Simulation summary

PBE+D3 predicts that ordered InP0.75As0.25 (P3m1) has a mean electron mass of 0.04 m_e.

PBE predicts that lithium gallium selenide (I-42d) has an energy of formation of -0.92 eV/atom.